Pt on Si's site in 4H-SiC in P63mc (4H polytype, hexagonal (h) Si site, charge +2, no free-carrier scattering, 1e20 defects/cm³, averaged over directions) was studied in r2SCAN + T-matrix and Boltzmann transport (remark: this method missed its lab check on dopants that give free carriers; the defect's scattering is probably a little low), where its kL (T = 300 K, boundary scattering length 20 nm) equals 25.2 W m⁻¹ K⁻¹, its kL (T = 300 K, boundary scattering length 100 nm) equals 53.8 W m⁻¹ K⁻¹ and its kL (T = 300 K, boundary scattering length 1000 nm) equals 83.7 W m⁻¹ K⁻¹.